Calculated properties

## AlIn3NP3 (Cm), +2.4% shear strain between [100] and [010]
PBE0 results
computed direct gap E_g,dir: 1.101 eV
strain-induced change in total energy: 1.281 meV/atom
shear stress: 0.808 GPa

## ZnSiN2 (I-42d)
r2SCAN0 results
computed direct gap E_g,dir: 5.832 eV

## Zn₄BeSSe₄ (R3m, No. 160), same cell size and shape as BeCd₄SSe₄
DD-r2SCANH results
computed direct gap E_g,dir: 2.273 eV

## 3R-WS2 (R3m), +4.5% biaxial strain in the (0001) plane
r2SCAN+D3(BJ) results
computed direct gap E_g,dir: 1.431 eV
experimental value: unstrained WS2 (3R, R3m): smallest direct gap = 2.06 eV (77 K, A exciton transition energy, exciton binding not added)

## Pb6SnSe7 (I4/mmm)
PBE0+SOC results
computed direct gap E_g,dir: 0.466 eV

## YWN3 (R3c), -1% uniaxial strain along [11-20]
rev-vdW-DF2 results
computed direct gap E_g,dir: 1.531 eV

## SnMgNa₂Se₄ (I4̄, No. 82), under 0.5 GPa
HISS results
computed direct gap E_g,dir: 3.089 eV

## SnCd₄GeO₈ (C2/m, No. 12), ε_biax = +0.5% in the (010) plane
PBEsol results
computed direct gap E_g,dir: 0.296 eV

## LaNa₂CsCl₆ (R3, No. 146)
HSE06 results
computed direct gap E_g,dir: 6.586 eV

## Ba₃SrS₄ (R3̄m, No. 166), same cell size and shape as SrPb₃S₄
HSE06 results
computed direct gap E_g,dir: 2.936 eV

## TlCdCsCl₆ (P312, No. 149), ε_biax = -1.5% in the (0001) plane
HSE06 results
computed direct gap E_g,dir: 3.500 eV

## Bi₄SeTe₅ (R3̄m, No. 166), +1.6% [11̄00] uniaxial strain, lateral dimensions fixed
HSE06 results
computed direct gap E_g,dir: 0.670 eV

## Ga₄Se₃S (Cm, No. 8)
DD-r2SCANH results
computed direct gap E_g,dir: 2.429 eV

## Zn₂Li₂RbCsO₄ (C222, No. 21), uniaxially strained by -1% along [001]
optB88-vdW+U results
computed direct gap E_g,dir: 2.840 eV

## Mg3Sb2 (P-3m1), +1.5% uniaxial strain along [0001]
GLLB-SC results
computed direct gap E_g,dir: 2.101 eV

## Hg₃ZnS₄ (Amm2, No. 38)
HSE06 results
computed direct gap E_g,dir: 0.991 eV

## Na₃KSe₂ (P4̄m2, No. 115)
AM05 results
computed direct gap E_g,dir: 2.147 eV

## InGaPAs (Pmm2), -1.2% uniaxial strain along [001]
MN15 results
computed direct gap E_g,dir: 2.417 eV

## BiLa₃Sc₄O₁₂ (P1, No. 1)
PBEsol results
computed direct gap E_g,dir: 3.319 eV

## GaSc₃LuN₅ (R3m, No. 160)
PBE0+SOC results
computed direct gap E_g,dir: 2.978 eV

## Ga₂InP₂As (I4̄m2, No. 119), under 2 GPa
evGW0@r2SCAN results
computed direct gap E_g,dir: 1.881 eV

## GaPS₂Se₂ (P1, No. 1)
PBEsol+D3 results
computed direct gap E_g,dir: 2.375 eV

## Sc2Se3 (R-3m)
HSE06+D3 results
computed direct gap E_g,dir: 2.831 eV
experimental value: Sc2Se3 (Fddd): band gap = 2.13 eV

## NaLi2As (R3m)
HSE06 results
computed direct gap E_g,dir: 0.947 eV